Simulation summary

Crystal  Space group  System  Functional  Remark  Total magnetization of the cell [μ_B]
Sn2HfBa3O9  P-3m1  substitutional indium on the tin site (In_Sn), 1 in 6  r2SCAN+D3(BJ)  doubtful  1